At the r2SCAN level, an O atom (bonded to 2 In and 2 Zn; 3.37 Å from the defect) at an O vacancy (charge +2; the missing O was bonded to 1 In, 1 Ga and 2 Zn; nearest metals Zn at 1.6 Å, In at 2.3 Å, Zn at 2.3 Å, Ga at 2.7 Å and In at 3.4 Å) in a-InGaZnO₄ cooled at a rate of 270 × 10¹² K/s (remark: such values missed their lab check; a learned potential made the glass) shows a ¹⁷O quadrupole coupling C_Q (eQV_zz/h) of 1.87 MHz and an asymmetry parameter η of the electric field gradient tensor of 0.32.